Computed values

* CaRhFeP2 (I-4m2): MACE-MPA-0 (machine-learned potential) (remark: without LO-TO splitting) ω$_{max}$(Γ) 310 cm-1
* tetragonal B$_2$V$_3$ (P4/mbm, tetragonal), +1.6% biaxial strain parallel to (001): r2SCAN meta-GGA relative change in the (001) interplanar spacing -1.002 %
* orthorhombic Co$_2$FeMnPb$_2$ (Pmc2$_1$, orthorhombic): r2SCAN meta-GGA density of states within about 0.4 eV of the Fermi energy 0.582 states/eV per atom, spin polarization around the Fermi energy -36.10 %, maximum local spin moment 3.702 μ_B
* triclinic C$_6$H$_6$N$_2$O$_2$Te (P$\bar{1}$, triclinic), -2% biaxial strain parallel to (001): HSE06+D3(BJ) computed E$_g$ 2.93 eV
* orthorhombic CsCuSe$_3$U (Cmcm, orthorhombic), +1% biaxial strain parallel to (100): HSE06 hybrid DFT magnetic moment per atom 0.33 Bohr magnetons per atom
* monoclinic AgCuGeS$_3$ (Cm, monoclinic), (001) biaxial strain, ε$_∥$ = -2.25%, ε$_⊥$ = 0: HSE06 hybrid DFT computed E$_g$ 0.82 eV
* monoclinic CrIr$_2$Mo (P2/m, monoclinic): OFR2 spectral reflectance at 589 nm 64.50 %, refractive index at 589 nm 5.126, extinction coefficient k at 589 nm 4.498, refractive index at 193 nm 1.010, extinction coefficient k at 193 nm 2.829
* orthorhombic Bi$_2$CdSr$_2$ (Cmc2$_1$, orthorhombic): SevenNet-0 (machine-learned potential) bulk modulus B$_0$ 28 GPa
* rhombohedral Cd$_2$Cu$_5$S$_7$ (R3m, rhombohedral): PET-OMat-S (machine-learned potential) bulk modulus B$_0$ 70 GPa
* Pt5NiGe3 (Amm2), at 3 GPa: r2SCAN meta-GGA density of states within about 0.2 eV of the Fermi energy 0.257 states/eV per atom
* monoclinic N$_2$Se$_2$Sr$_5$ (C2/m, monoclinic), pressurized to 4 GPa: DFT-LDA hole effective mass (harmonic mean over directions) 1.142 m_e
* Ti3Zn5 (Pmmm): r2SCAN meta-GGA density of states within about 0.2 eV of the Fermi energy 0.546 states/eV per atom, spin polarization around the Fermi energy -0.18 %, maximum local spin moment 0.807 μ_B
* monoclinic Cl$_4$Cs$_2$Pb (C2/m, monoclinic): r2SCAN meta-GGA (remark: without LO-TO splitting) ω$_{max}$(Γ) 198 cm-1
* PtAuPb2 (P-3m1): WC density of states within about 0.2 eV of the Fermi energy 0.455 states/eV per atom, Fermi-surface average of v$_F$ 8.397 10⁵ m/s
* tetragonal CrMoNi$_2$Ti$_4$ (P4/mmm, tetragonal): OFR2 density of states within about 0.2 eV of the Fermi energy 0.917 states/eV per atom
* trigonal AsGaIn$_5$Sb$_5$ (P3m1, trigonal): r2SCAN meta-GGA density ρ 5.556 g/cm^3, mean distance to the closest neighbouring atom 2.744 Å, unit-cell parameter a 4.538 Å, c 22.24 Å, average Sb-site bond length (4 nearest neighbors) 2.795 Å